Computed values

With RPBE on rescaled r2SCAN geometries, we obtain for the neutral boron vacancy in niobium diboride (NbB₂) [P6/mmm, no. 191] (μ_B taken from the elemental phase) (remark: not checked against measurements; the real crystal is probably full of vacancies, unlike this ideal one) an E_f of 0.21 eV.